ordered CdSe0.75S0.25 (P-43m) by GGA-PBE -> volume 29 Å³/atom
As2CO5 (Imm2), at the lattice parameters of Sb2CO5 by PBE+D3(BJ) -> mean distance to the nearest neighbour 1.679 Å, mean distance from the As site to its first shell of neighbours 2.260 Å
GeSn4C (P3m1) by PET-OMAD-S (machine-learned potential) -> shear modulus (Hill average) 17.16 GPa, Young's modulus (Hill average) 46.58 GPa, elastic constant C11 69.70 GPa, elastic constant C12 39.97 GPa, elastic constant C13 42.92 GPa, elastic constant C33 110.0 GPa
SiGe (P-6m2), -1.6% biaxial strain in the (0001) plane by GFN1-xTB (tight binding) -> volume 23 Å³/atom